PBEsol+DMFT run on Fe5Ir4 (I4/mmm) (remark: not the ground state) finished: largest lasting moment of a d shell in the paramagnet = 1.103 μB, largest instantaneous moment of a d shell = 2.101 μB, mass enhancement of the quasiparticles = 2.085
PBEsol+DMFT run on PtCo5Al6 (Cmmm), at 4 GPa finished: largest lasting moment of a d shell in the paramagnet = 0.306 μB, largest instantaneous moment of a d shell = 1.342 μB, mass enhancement of the quasiparticles = 1.569